Calculated properties

Q: What does optB88-vdW//rev-vdW-DF2 give for the elementary step CH3NHCH* + * → CH3NHC* + H* on Ni(111) (remark: not checked against measurements)?
A: The surface reaction energy ΔE, each adsorbate in its own cell is -0.64 eV.

Q: What does CCSD(T)//ωB97X-D3(BJ) give for the gas-phase ion-pair formation e⁻ + InH(NEt2) → InH⁻ + NEt2⁺ (rearranged) + e⁻ (remark: not checked against measurements)?
A: The thermochemical onset at 0 K is 5.93 eV.

Task: estimate the LAK with a full core hole on r2SCAN geometries result for the O atom (of those within 4 Å) whose 1s level changes most at an O vacancy (charge +2) in amorphous mixed oxide of indium, gallium and zinc in the atomic proportions 1:1:4 (remark: such values missed their lab check; a learned potential made the glass; some sites include a lasting rearrangement of the glass).
Answer: E_onset(defect) − E_onset(defect-free) for the O K edge of the same atom, averaged over 16 sites -0.22 eV, edge-onset shift ΔE in the O K-edge absorption spectrum versus the same atom in the defect-free host, lowest of 16 sites -1.04 eV, defect-induced shift of the O K-edge XAS onset for the same atom (highest of 16 sites) 0.52 eV, standard deviation (1σ) of the O K-edge absorption onset shift over 16 sites 0.45 eV, shift of the onset of the O K-edge absorption (relative to the same atom without the defect, mean over the 4 sites where it's bonded to 1 In, 1 Ga and 1 Zn) -0.36 eV and shift of the onset of the O K-edge absorption (relative to the same atom without the defect, mean over the 3 sites where it's bonded to 4 Zn) -0.15 eV

Q: What does r2SCAN with semicore states give for an O atom (bonded to 2 In and 1 Ga at 1.82 to 2.22 Å) in amorphous mixed oxide of indium, gallium and zinc in the atomic proportions 1:3:2 (quenched structure 7, no defects) (remark: such values missed their lab check; a learned potential made the glass)?
A: The ¹⁷O NMR quadrupolar coupling parameter C_Q is 4.83 MHz.

Task: estimate the r2SCAN-D4/SMD//B3LYP-D4 with no outer waters result for the aqueous conversion of [Co(C6H4NO2)(H2O)4]⁺ (octahedral, quartet, ligand bound by 1 carboxyl O and 1 ring N) to [Co(C6H4NO2)(H2O)3]⁺ (trigonal bipyramidal, quartet, ligand bound by 1 carboxyl O and 1 ring N) (balanced by liquid water; ligand, in any protonation state: picolinate) (remark: not checked against measurements).
Answer: ΔG° at 25 °C 19.1 kJ mol⁻¹

Q: What does transition-state theory on PBE0-D3(BJ) give for the gas-phase reaction HfH4 + NH3 → HfH3(NH2) + H2 (remark: not checked against measurements; the reactants first form a complex; the barrier from the reactants' complex may be much higher)?
A: The log10 of the pseudo-first-order rate constant in s⁻¹ at 100 Pa of co-reactant and 300 °C is 6.9 and the log10 of the pseudo-first-order rate constant in s⁻¹ at 100 Pa of co-reactant and 400 °C is 6.5.

Task: estimate the r2SCAN+rVV10 on rev-vdW-DF2 geometries result for an ordered monolayer of the phosphonic acid C8H19O3P (R-PO(OH)2 → RPO3* + H2, R = octyl) on Mo(110) (clean surface) (remark: not checked against measurements; a small difference, which magnifies errors).
Answer: incremental reaction energy per added molecule (3.58 → 4.09 nm⁻², negative if exothermic) -3.2 eV and incremental reaction energy per added molecule (4.09 → 4.77 nm⁻², negative if exothermic) -3.7 eV

Task: estimate the r2SCAN+rVV10 result for S substituting for Si at the coincidence interface of C54 TiSi2(001) with two sheets of graphene (substituting on the most open Si site, one solute atom per 0.59 nm², matched at 1:4 surface cells, rotated by 0.1°, graphene strained by -2.8% and -3.4%, with a the shortest axis and c the longest) (remark: not checked against measurements; an idealized interface, with no sites tried inside the graphene).
Answer: segregation energy from substitutional solution in the TiSi2 bulk (negative when the solute is bound) -1.66 eV

Task: estimate the r2SCAN+rVV10//rev-vdW-DF2 result for the reaction Nb(N(CH3)2)5(g) + 2 SiH4(g) → NbSi2(s) + 5 CH3NCH2(g) + 13/2 H2(g) (remark: this method missed its lab check, putting depositions too far uphill).
Answer: electronic contribution to the reaction energy 5.30 eV, Δ_rG at 200 °C, p_i = 1 bar for every gas -1.32 eV, Δ_rG at 300 °C, p_i = 1 bar for every gas -2.50 eV and Δ_rG at 400 °C, p_i = 1 bar for every gas -3.69 eV

Task: estimate the LAK result for antiperovskite Ti3InC (geometry optimized at the r²SCAN level).
Answer: ballistic conductance per unit area across the (001) plane 0.465 ×10¹⁵ S/m², ballistic conductance per unit area across the (110) plane 0.436 ×10¹⁵ S/m² and ballistic conductance per unit area across the (111) plane 0.436 ×10¹⁵ S/m²

Task: estimate the ωB97M-V//ωB97X-D3(BJ) result for the gas-phase ion-pair formation e⁻ + Hacac → CH3CCHC(O)CH3⁺ + OH⁻ + e⁻ (parent molecule: acetylacetone (enol)) (remark: not checked against measurements).
Answer: thermochemical onset at 0 K 10.85 eV

Task: estimate the rev-vdW-DF2//r2SCAN+rVV10 result for the reaction MoO2Cl2 → MoO2Cl2* (between the inhibitors) at a full inhibitor layer of aniline (bound by aniline → C6H6N* + ½ H2; 4.5 per nm²) on pristine (100) surface of TiN (1.78 nm² supercell) (remark: not checked against measurements; the top may be a constrained point on the way into the layer).
Answer: transition-state level, with the zero of energy at the separated reactants 0.95 eV

Q: What does r2SCAN give for an In atom (bonded to 4 O and 1 H; to 5 O without the defect; 1.78 Å from the defect) at interstitial H (charge -1; as H on metal; nearest metals Zn at 1.7 Å, In at 1.8 Å, Ga at 2.5 Å, Zn at 3.3 Å and Zn at 3.3 Å) in amorphous InGaZnO4 (cooled at 270 K/ps) (remark: such values missed their lab check, which had only other elements; a learned potential made the glass; usually not the lowest form at this charge; the sign means little, as η is near 1)?
A: The C_Q (e²qQ/h) of ¹¹⁵In is -174 MHz and the electric-field-gradient (EFG) asymmetry η is 0.93.

Q: What does B2GP-PLYP-D3(BJ)//ωB97X-D3(BJ) give for the gas-phase dissociative ionization e⁻ + AlH2(OMe) → AlH2 + OCH3⁺ (rearranged) + 2 e⁻ (remark: not checked against measurements)?
A: The thermochemical onset at 0 K is 12.14 eV.

Q: What does HSE06-D3(BJ)//r2SCAN+rVV10 give for the reaction Ru(PhEt)(Et-chd) → Ru(PhEt)* + Et-chd (with further changes of bonds; Ru(PhEt)(Et-chd) = (1-ethyl-1,4-cyclohexadiene)(ethylbenzene)ruthenium) on OH-terminated amorphous SiO2 (4.1 OH nm⁻²) (1.45 nm² supercell) (remark: r2SCAN+rVV10 missed its lab check on barriers; a higher saddle may lie on the way; a lower path may exist; one patch of a glass that a learned potential made; other bonds change too; the adsorbed and transition states count from slightly different forms of the surface; the products lie above the transition state; the slab has a lower form)?
A: The E_TS − E_IS, with the adsorbed state as initial state (IS) is 1.71 eV.

Task: estimate the RPBE//rev-vdW-DF2 result for EtCpH adsorbed on Co/Si-terminated CoSi2(110) (EtCpH: 1-ethylcyclopentadiene) (remark: the same calculation in rev-vdW-DF2 missed its lab check).
Answer: chemisorption or physisorption energy (negative if bound) 0.16 eV and formation energy referenced to gas-phase CH4 and H2 8.11 eV

Q: What does transition-state theory with Eckart tunneling on ωB97M-V//ωB97X-D3(BJ) give for the gas-phase silylation Rh(C2H4)2Cp + SiH4 → Rh(C2H4)2(SiH3) + CpH (remark: not checked against measurements; a lower saddle may exist)?
A: The decadic logarithm of the reaction rate constant in cm³ per molecule per second at 100 °C in the high-pressure limit is -33.5, the decadic logarithm of the reaction rate constant in cm³ per molecule per second at 200 °C in the high-pressure limit is -29.2, the decadic logarithm of the reaction rate constant in cm³ per molecule per second at 300 °C in the high-pressure limit is -26.4 and the decadic logarithm of the reaction rate constant in cm³ per molecule per second at 400 °C in the high-pressure limit is -24.4.

Q: What does PBEsol give for fcc-Rh(111)/hcp-Ti(0001)/fcc-Rh(111) with a 4-atomic-layer Ti film (stack listed bottom to top, 16:13:16 surface unit cells, maximum strain 1%, twist between close-packed rows of successive crystals 14° then 14°, leads aligned) (remark: the same calculation in r2SCAN missed its lab check; an idealized interface)?
A: The work of adhesion between the titanium and the upper rhodium is 5.70 J/m2.

Task: estimate the r2SCAN + dilute-defect thermodynamics result for Al3Ni (Pnma) (0.2 at.% excess Ni) (remark: this method missed its lab check on diffusion in compounds; a lower path may exist).
Answer: effective activation energy for diffusion along b via the Al antisite-vacancy pair at 300 °C (formation + migration) 6.95 eV and effective activation energy for diffusion along b via the Ni antisite-vacancy pair at 300 °C (formation + migration) 2.17 eV

Task: estimate the r2SCAN result for an O atom (bonded to 3 Ga; 3.02 Å from the defect) at interstitial H (charge -1; as H on metal; nearest metals Ga at 1.6 Å, Ga at 2.1 Å, Ga at 2.8 Å, Ga at 2.8 Å and Ga at 3.5 Å) in amorphous form of Ga2O3 (remark: not checked against measurements; a learned potential made the glass; usually not the lowest form at this charge; without the cell's charged background, about 0.2 eV higher per unit of positive charge; with the core hole its sign may differ).
Answer: O 1s binding energy shift without final-state effects, relative to the O average in the defect-free film 0.23 eV and defect-induced initial-state shift in the O 1s binding energy of the same atom 0.15 eV

Q: What does RPBE give for silicon (Si) (Fd-3m) (constant hydrostatic P = −2 GPa, (111)[11-2] shear, other σ_ij relaxed, stress and strain referenced to the state under P alone)?
A: The Cauchy shear stress at 1.4% shear strain is 0.75 GPa, the Cauchy shear stress at 3.5% shear strain is 1.82 GPa, the Cauchy shear stress at 7% shear strain is 3.47 GPa, the Cauchy shear stress at 10.5% shear strain is 4.89 GPa, the Cauchy shear stress at 14% shear strain is 6.01 GPa and the Cauchy shear stress at 17.5% shear strain is 6.81 GPa.

Q: What does r2SCAN give for H_i in 2H-molybdenum disulfide (2H polytype, at the measured lattice, charge +1, C3v symmetry, local vibrational mode: the highest of 2, mainly a stretch of S-H)?
A: The harmonic frequency shift on replacing the defect's hydrogen with deuterium is -692.0 cm⁻¹, the harmonic H/D frequency ratio with the defect's H replaced by D is 1.392 and the vibrational isotope shift Δν in the harmonic approximation with one S lying 1.36 Å from the defect's H changed from ³²S to ³⁴S is -2.2 cm⁻¹.

Q: What does detailed balance with unit sticking on r2SCAN+rVV10//rev-vdW-DF2 give for AlH(CH3)2 on Al-terminated Al3Ti(110) (remark: the same calculation in rev-vdW-DF2 missed its lab check on binding energies; some starts fell apart, so it may be short-lived)?
A: The log10 of the desorption rate constant in s⁻¹ at 200 °C is 0.5, the log10 of the desorption rate constant in s⁻¹ at 300 °C is 3.4 and the log10 of the desorption rate constant in s⁻¹ at 400 °C is 5.5.

Task: estimate the PBE0-D3(BJ)//ωB97X-D3(BJ) result for the gas-phase dissociative ionization e⁻ + WCl2(NH2) → WCl2⁺ + NH2 + 2 e⁻ (remark: not checked against measurements).
Answer: thermochemical onset at 0 K 12.25 eV